At the B2GP-PLYP-D3(BJ)//ωB97X-D3(BJ) level, the CoCl + O channel of gas-phase CoOCl dissociation (remark: not checked against measurements; spin-contaminated; an electronic state is unsure) shows a bond strength (BDE, 0 K) of 4.83 eV.